Simulation summary

1. S diffusion along the Σ13 (431)[-111] symmetric tilt grain boundary in fcc Cu: DFT-PBEsol (remark: the same calculation in r2SCAN missed its lab check) migration barrier of the pair of substitutional S and a vacancy on Cu sites (along [-111]) 1.22 eV, migration barrier of the pair of substitutional S and a vacancy on Cu sites (along [2-57]) 1.22 eV